Simulation summary

Crystal, Space group, Case, Theory, Remark, Result
TiMoCoPt, No. 216, -, PET-OMat-S (machine-learned potential), not the ground state, lowest zone-centre optic mode frequency (negative when imaginary) 148.5 cm-1
2H-ScCuO2, P63/mmc, -1.2% biaxial strain in the (10-10) plane, PET-OMat-S+D3(BJ) (machine-learned potential), -, lowest zone-centre optic mode frequency (negative when imaginary) 10.91 cm-1
L10 PdNi, P4/mmm, -, DFT (PBEsol), -, lowest zone-centre optic mode frequency (negative when imaginary) 193.7 cm-1
WSSe, -, "isolated sheet, under an in-plane biaxial strain of +2%", PET-OMat-S (machine-learned potential), -, lowest zone-centre optic mode frequency (negative when imaginary) 194.3 cm-1
LaCuOSe, P4/nmm, "-2.4% biaxial strain in the (001) plane, other dimensions held", DFT (PBEsol), -, "lowest zone-centre optic mode frequency (negative when imaginary) 71.19 cm-1; mean electronic dielectric constant ε∞ 8.461; n_avg (long-wavelength limit, mean over directions) 2.909"
Cd8SSe3Te4, C2/m, -, PET-MAD-S 1.6 (machine-learned potential), -, lowest zone-centre optic mode frequency (negative when imaginary) 15.45 cm-1
MgSc2GeO6, P21/c, at 5 GPa, DFT (r2SCAN), -, "lowest zone-centre optic mode frequency (negative when imaginary) 116.0 cm-1; mean electronic dielectric constant ε∞ 4.220; n_avg (long-wavelength limit, mean over directions) 2.054"
rutile SnO2, P42/mnm, "+1.5% uniaxial strain along [100], other dimensions held", DFT (PBE), -, lowest zone-centre optic mode frequency (negative when imaginary) 112.3 cm-1
RbAgCuBr4, I-4m2, -, PET-OMat-S (machine-learned potential), -, lowest zone-centre optic mode frequency (negative when imaginary) -33.01 cm-1
ordered Sn0.25Si0.75, No. 160, -, GFN1-xTB (tight binding), -, lowest zone-centre optic mode frequency (negative when imaginary) 57.14 cm-1
Ga6AsSb5, No. 8, -, PET-MAD-S 1.6 (machine-learned potential), -, lowest zone-centre optic mode frequency (negative when imaginary) 49.16 cm-1
ZrNbN2, No. 123, -, SevenNet-l3i5 (machine-learned potential), -, lowest zone-centre optic mode frequency (negative when imaginary) 105.8 cm-1